{"formula": "diamond-cubic Ge", "sg": "Fd-3m", "case": "Au on Ge's site, at the measured lattice, charge -2, spin 1/2, about Cs symmetry, nucleus: Ge with 3 Ge at 2.41 to 2.46 Å and 1 Au at 2.42 Å, 3.89 Å from the atom with the most spin, mean of 2 alike", "xc": "HSE06", "remark": "sensitive to the k-mesh; the isotropic part lacks core polarization", "⁷³Ge A-tensor principal component with the smallest absolute value [MHz]": -14.5, "⁷³Ge principal hyperfine coupling constant of intermediate magnitude [MHz]": -15.1, "principal ⁷³Ge HFCC of greatest magnitude [MHz]": -22.1}
{"formula": "rutile GeO2", "sg": "P42/mnm", "case": "Cr on Ge's site, charge -1, spin 3/2, about D2h symmetry, nucleus: Ge with 6 O at 1.86 to 1.94 Å, 3.41 Å from the atom with the most spin, mean of 4 alike", "xc": "HSE06", "remark": "the isotropic part lacks core polarization", "⁷³Ge A-tensor principal component with the smallest absolute value [MHz]": -1.43, "⁷³Ge principal hyperfine coupling constant of intermediate magnitude [MHz]": -1.45, "principal ⁷³Ge HFCC of greatest magnitude [MHz]": -1.74}